a-GaZnO (Ga:Zn = 5:1), Ga atom (neighbours O at 1.82, 1.87, 1.94 and 1.97 Å; nearest metal Ga at 2.84 Å; 1.64 Å from the defect) at an O vacancy with one H 2.3 Å away (charge 0; as H on metal; the missing O was bonded to 3 Ga; the metals nearest to the vacant site are Ga at 1.6 Å, Ga at 1.7 Å, Ga at 1.9 Å, Zn at 3.2 Å and Ga at 3.3 Å) by HSE06 on r2SCAN geometries (remark: not checked against measurements; a learned potential made the glass; this method's Ga and In couplings were 30 to 70% too small in two measured radicals; the isotropic part lacks core polarization; this form is never the stable one in HSE06) → isotropic ⁶⁹Ga hyperfine coupling 671 MHz, principal ⁶⁹Ga hyperfine value (smallest in size) 639 MHz, principal ⁶⁹Ga hyperfine value (middle in size) 642 MHz, principal ⁶⁹Ga hyperfine value (largest in size) 730 MHz
4H-SiC [P63mc], Cd on Si's site, 4H polytype, charge 0, spin 1, on the hexagonal site of Si, about Cs symmetry, nucleus: Cd with 4 C at 2.11 to 2.20 Å, part of the defect, 2.18 Å from the atom with the most spin by r2SCAN on HSE06 geometries (remark: the isotropic part lacks core polarization) → isotropic ¹¹¹Cd hyperfine coupling a 275 MHz, axial ¹¹¹Cd hyperfine coupling b (A∥ = a + 2b) 39.0 MHz